Compound & System & Method & Remark & Electron affinity [eV] \\
\hline
molybdenum disulfide & neutral Mo antisite on the S site (Mo$_{S}$) in a sheet, supercell size: 36 atoms & DFT (PBEsol) & doubtful & 4.52 \\